Hf2ZrS4Se2, vanadium at the Zr position in a sheet, 1 of 4 replaced by HISS -> net magnetic moment of the simulation cell (spin only) 1 μB
Al3PAs2 in P63mc by HSE06 -> formation energy per atom -0.7 eV per atom
PtAu3In2 in C2/m by r²SCAN+SOC -> density of states N(E) averaged over approximately E_F ± 0.4 eV 0.315 states/eV per atom
YWN3(001) in Cmcm, film thickness 9.0 Å by r²SCAN+rVV10+SOC (remark: doubtful: it includes the strain energy of another functional's geometry) -> specific surface energy 1.5 J/m²
Ti5NbC3N3 in P3m1, O at the N position (site 3 of 3), 1 of 12 replaced by HISS -> density of states N(E) averaged over approximately E_F ± 0.4 eV 0.255 states/eV per atom
RuNiCu2 in R3m by HSE03 (remark: doubtful: the cells may be in different spin or electronic states, so their differences needn't come from the stated change) -> density of states N(E) averaged over approximately E_F ± 0.2 eV 0.589 states/eV per atom
CaMgAsO4F in C2/c, P substituting for O (3-fold site), 12.5% P by LDA -> net magnetic moment of the simulation cell (spin only) 1 μB, highest spin magnetic moment among all atomic sites 0.801 μB
Ta6Al7(10-11) in R-3m, film thickness 13.1 Å by PET-OMat-S (machine-learned potential) -> specific surface energy 1.9 J/m²
MgSc4PdCu2(11-20) in R-3m, film thickness 9.3 Å by GGA-PBEsol -> electron work function 3.7 eV
LaAl2Ge2, (11-20) film, approx. thickness 8 Å, Y instead of the outermost La by LDA -> electron work function 4.1 eV
TiMo2TaS8 in P-6m2, neutral Mo-site vacancy, 36 atoms per supercell, pure elements as reference by HSE06 (remark: doubtful: it includes the strain energy of another functional's geometry) -> energy of formation 6.4 eV
ordered Si0.5Ge0.5 in Imm2, neutral Ge-site vacancy (next to 3 Ge and 1 Si), calculated in a cell of 32 atoms by GGA-PBEsol -> theoretical E_gap (HOMO-LUMO) 0.000 eV
SrMg7Al5 in Cm, neutral Mg-site vacancy (next to 5 Al, 5 Mg and 2 Sr), calculated in a cell of 26 atoms by optPBE-vdW -> density of states N(E) averaged over approximately E_F ± 0.4 eV 0.418 states/eV per atom
Pd5Ni2(100) in I4/mmm, film thickness 5.4 Å by LDA (remark: doubtful: the cells may differ in a second way, such as a distortion that only some of them made, so their differences needn't come from the stated change) -> net magnetization 0.4 μB/atom
YV2Al4(101) in I4/mmm, film thickness 8.2 Å by GGA-PBEsol -> electron work function 4.5 eV
Ag3Cu in P4/mmm by r²SCAN+SOC -> V/N 16 Å3/atom
CoPd3PtNi4 in Fmm2 by r²SCAN -> net magnetization 0.7 μB/atom
Mg3Pd3Ga2 in Cmcm by optB88-vdW -> density of states N(E) averaged over approximately E_F ± 0.4 eV 0.345 states/eV per atom
RbKCa2Sb2 in P4mm, Ba substituting for Rb, 1 in 4 by r²SCAN0 -> theoretical E_gap (HOMO-LUMO) 0.000 eV
TaAl2 in Pnma, Zr at the Ta position, 1 of 8 replaced by r²SCAN+rVV10 -> density of states N(E) averaged over approximately E_F ± 0.4 eV 0.355 states/eV per atom
SnTiNb2S8 in C2, Ag at the Sn position, 1 of 4 replaced by GFN1-xTB (tight binding) -> density of states N(E) averaged over approximately E_F ± 0.4 eV 0.869 states/eV per atom
ZrPdTe4 in P-3m1 by LDA -> density of states N(E) averaged over approximately E_F ± 0.4 eV 0.468 states/eV per atom
Nb8N in P42/mnm by LDA (VWN) -> density of states N(E) averaged over approximately E_F ± 0.4 eV 0.909 states/eV per atom
Mo3S5Se in P3m1, neutral Se-on-S antisite defect (site 1 of 5), 36 atoms per supercell, pure elements as reference by TM (remark: doubtful: it includes the strain energy of another functional's geometry) -> energy of formation 0.4 eV
wolframite-type nickel molybdate in P2/c, Re at the Mo position, 1 of 4 replaced by r²SCAN+rVV10 (remark: not the ground state) -> net magnetic moment of the simulation cell (spin only) 7 μB, highest spin magnetic moment among all atomic sites 1.622 μB
ZrTi2VN4 in F222, neutral interstitial H, calculated in a cell of 32 atoms by r²SCAN -> density of states N(E) averaged over approximately E_F ± 0.4 eV 0.361 states/eV per atom, near-E_F spin polarization 4.45 %, net magnetic moment of the simulation cell (spin only) 0.254 μB, highest spin magnetic moment among all atomic sites 1.825 μB
Ba3Sr4O7 in Immm, S at the O position (site 4 of 4), 1 of 14 replaced by SevenNet-0 (machine-learned potential) -> substitutional energy 1.7 eV
MoAl(100) in P4/nmm, film thickness 4.8 Å by GGA-PBEsol -> electron work function 4.2 eV
BaMgO2(100) in P4/nmm, film thickness 11.8 Å by HISS -> ionization potential (IP) 5.4 eV
CoIn2, (101) film, approx. thickness 8 Å, Ir instead of the outermost Co by r²SCAN -> net magnetization 0.2 μB/atom
Fe12GaSn in P2/m by vdW-DF2 (remark: doubtful: it includes the strain energy of another functional's geometry) -> formation energy per atom 0.1 eV per atom
Cs4Cl3Br in Cmmm, I substituting for Cl (site 2 of 2), 1 in 12 by SCAN+rVV10 (remark: doubtful: it includes the strain energy of another functional's geometry) -> substitutional energy 0.8 eV